When aniline adsorbed on hydroxylated monoclinic ZrO2(-111), with 4.5 bridging OH per nm² (adsorbed without dissociation, 0.75/nm²) is calculated with r2SCAN+rVV10 (remark: a bond of the surface opens), the shortest N-Zr bond length between adsorbate and surface is 2.44 angstrom, the min. d(H···O), H-bond with the adsorbed molecule's N-H as the donor is 1.84 angstrom, the largest-magnitude change in N-H bond length on adsorption (signed) is 0.033 angstrom and the largest-magnitude change in C-N bond length on adsorption (signed) is 0.031 angstrom.